DFT (PBEsol) run on tetragonal CoRu3Y2Si4 (P-4m2, No. 115) finished: density of states within about 0.4 eV of the Fermi level = 0.504 states/eV per atom
r2SCAN meta-GGA run on monoclinic Pt4TiS3Se7 (Cm, No. 8), point defect Sb_Se (site 5 of 7), doped with 14.3% antimony finished: density of states within about 0.4 eV of the Fermi level = 0.211 states/eV per atom
r2SCAN meta-GGA run on rhombohedral Al9Y2Ca (R-3m, No. 166), point defect Hf_Ca, on 1 of 4 sublattice sites finished: density of states within about 0.4 eV of the Fermi level = 0.440 states/eV per atom
HSE06 hybrid DFT run on AgCu2SbSe4 (I-42m) finished: density of states within about 0.4 eV of the Fermi level = 0.051 states/eV per atom
r2SCAN meta-GGA run on UAsTe (P4/nmm), Bi substituting for Te, 1 in 8 finished: density of states within about 0.4 eV of the Fermi level = 0.904 states/eV per atom, spin polarisation near the Fermi level = 74.78 %, net spin moment of the cell = 18.76 μB, largest spin moment on one atom = 2.413 μB
HSE06 hybrid DFT run on tetragonal FeNb5 (P4/mmm, No. 123), point defect Os_Fe, on 1 of 4 sublattice sites finished: density of states within about 0.4 eV of the Fermi level = 0.791 states/eV per atom, spin polarisation near the Fermi level = 7.44 %, net spin moment of the cell = 1.402 μB, largest spin moment on one atom = 2.684 μB
DFT-LDA run on hexagonal InNbTaC (P-6m2, No. 187), point defect W_Ta, on 1 of 8 sublattice sites finished: density of states within about 0.4 eV of the Fermi level = 0.436 states/eV per atom
r2SCAN meta-GGA run on WMo5N3 (P3m1), neutral W vacancy, 36-atom cell finished: density of states within about 0.4 eV of the Fermi level = 0.551 states/eV per atom
r2SCAN meta-GGA run on tetragonal VTiC (I-4m2, No. 119), point defect Va_C⁰ (next to 4 Ti and 2 V), 30-atom supercell (remark: doubtful: the average over energy may be far from the value at the Fermi level itself, and can even change the other way) finished: density of states within about 0.4 eV of the Fermi level = 0.692 states/eV per atom
BEEF-vdW run on monoclinic PdPt5Te12 (C2/m, No. 12) finished: density of states within about 0.4 eV of the Fermi level = 0.381 states/eV per atom
HSE06 hybrid DFT run on tetragonal SnGa2La5 (I4/mcm, No. 140), point defect Sn_Ga⁰, 32-atom supercell finished: density of states within about 0.4 eV of the Fermi level = 0.759 states/eV per atom
HSE06 hybrid DFT run on monoclinic Mo6Ti2CN3 (C2, No. 5) finished: density of states within about 0.4 eV of the Fermi level = 0.353 states/eV per atom
r2SCAN meta-GGA run on orthorhombic InTi3N (Cmmm, No. 65), point defect S_N, on 1 of 6 sublattice sites finished: density of states within about 0.4 eV of the Fermi level = 0.661 states/eV per atom
HSE06 hybrid DFT run on hexagonal CuAuBa (P-6m2, No. 187), point defect Au_Cu⁰, 24-atom supercell (remark: doubtful) finished: density of states within about 0.4 eV of the Fermi level = 0.328 states/eV per atom
r²SCAN+SOC run on PtAu4Ag (Cmc21) finished: density of states within about 0.4 eV of the Fermi level = 0.352 states/eV per atom
optPBE-vdW run on trigonal Co2Fe7 (P-3m1, No. 164), point defect Al_Fe (next to 4 Co and 4 Fe), on 1 of 28 sublattice sites finished: density of states within about 0.4 eV of the Fermi level = 0.727 states/eV per atom, spin polarisation near the Fermi level = -2.13 %, net spin moment of the cell = 79.06 μB, largest spin moment on one atom = 2.576 μB
rVV10 run on trigonal RuSc6Te2 (P31m, No. 157), point defect I_Te, on 1 of 6 sublattice sites finished: density of states within about 0.4 eV of the Fermi level = 0.966 states/eV per atom
r2SCAN meta-GGA run on Cu7Al (Fm-3m), Ga substituting for Al, 1 in 4 finished: density of states within about 0.4 eV of the Fermi level = 0.276 states/eV per atom
r2SCAN meta-GGA run on SrPt4ZnSb (P-1), neutral Zn vacancy, 42-atom cell finished: density of states within about 0.4 eV of the Fermi level = 0.301 states/eV per atom
r²SCAN+D3(BJ) run on monoclinic WNbS3Te (Pm, No. 6), point defect Te_W⁰, 36-atom supercell finished: density of states within about 0.4 eV of the Fermi level = 0.390 states/eV per atom
GAM run on monoclinic Sn2CuSb3 (Cc, No. 9) finished: density of states within about 0.4 eV of the Fermi level = 0.139 states/eV per atom
HSE06 hybrid DFT run on orthorhombic IrSc3O (Cmcm, No. 63), point defect Se_O, on 1 of 6 sublattice sites finished: density of states within about 0.4 eV of the Fermi level = 0.492 states/eV per atom
DFT (PBEsol) run on Cu3AsSe4 (I-42m), P substituting for Cu (site 2 of 2), 1 in 12 finished: density of states within about 0.4 eV of the Fermi level = 0.403 states/eV per atom
r2SCAN meta-GGA run on Y2SiS (I41/amd) finished: density of states within about 0.4 eV of the Fermi level = 0.215 states/eV per atom